Calculated properties

Sc2FeAg [P4/mmm] | HSE06 (remark: doubtful: it includes the strain energy of another functional's geometry) | E_f 0.0 eV/atom
Zn3Al3Si2TaO14 [P321] | PBEsol | E_f -2.5 eV/atom
LuNi5 [P6/mmm] | PET-OMat-S (machine-learned potential) | E_f -0.3 eV/atom
cadmium tin phosphide CdSnP2 [P-4m2] | rSCAN | E_f -0.1 eV/atom; vs measured: CdSnP2 (I-42d): formation enthalpy -89.8 kJ/mol
intermetallic Ti2MoCo6Al3 [P4/mmm] | MACE-MPA-0 (machine-learned potential) | E_f -0.4 eV/atom
C4H6Cl10Si4 [P-1] | LDA (remark: doubtful: it includes the strain energy of another functional's geometry) | E_f -0.8 eV/atom
CuCNS [P63mc] | LAK | E_f 0.0 eV/atom
lithium germanide Li5Ge [R32] | r²SCAN | E_f -0.2 eV/atom
tantalum cobalt boride Ta2CoB2 [Immm] | PBEsol | E_f -0.7 eV/atom
intermetallic CuNi5Zn2 [I4/mmm] | MACE-MPA-0 (machine-learned potential) | E_f -0.1 eV/atom
Nb2Pt2GeSi [Pmc21] | LDA (remark: doubtful: it includes the strain energy of another functional's geometry) | E_f -0.7 eV/atom
nickel gallium selenide NiGaSe2 [Amm2] | SOGGA (remark: doubtful: it includes the strain energy of another functional's geometry) | E_f -0.3 eV/atom
C6H4F8N2O6 [P-1] | LDA (remark: doubtful: it includes the strain energy of another functional's geometry) | E_f -1.0 eV/atom
rubidium indium bismuth hydride RbInBiH [P3m1] | optB88-vdW | E_f -0.3 eV/atom
yttrium nickel aluminum silicide Y2Ni4AlSi3 [P-4m2] | RPA@r2SCAN (remark: doubtful: it includes the strain energy of another functional's geometry) | E_f -0.8 eV/atom
CdAl4P4Se [R3m] | HSE06 | E_f -0.7 eV/atom
SnH3BrClF [Pnma] | r2SCAN+rVV10 | E_f -0.4 eV/atom
ordered CuBS1.5Se0.5 [C2], ordered, space group C2, 42% unlike pairs | r²SCAN | E_f -0.4 eV/atom
zirconium platinum cobalt silicide Zr2PtCo3Si4 [P-4m2] | r²SCAN | E_f -0.8 eV/atom
VMo3S7Se [Cm] | rVV10 | E_f -0.9 eV/atom
SnGe4SeTe4 [I4/mmm] | PET-MAD-S 1.6 (machine-learned potential) | E_f -0.1 eV/atom
vanadium tin sulfide VSn2S6 [R-3] | RPA@r2SCAN | E_f -0.7 eV/atom
ZrTi6C2N5 [Cm] | LDA (remark: doubtful: it includes the strain energy of another functional's geometry) | E_f -2.0 eV/atom
BaMg2LaFe [P4/mmm] | SevenNet-l3i5 (machine-learned potential) | E_f 0.2 eV/atom